crystal & symmetry & experiment & method & result \\
\hline
MnNb8O7 & P4/mmm, #123 & - & r2SCAN & shear modulus 130 GPa; Young modulus 332 GPa \\
Mn2B & P6_222, #180 & Mn2B (tetragonal, I4/mcm): formation enthalpy -91.6 kJ/mol (298 K) & r2SCAN & ΔEf -0.28 eV atom⁻¹ \\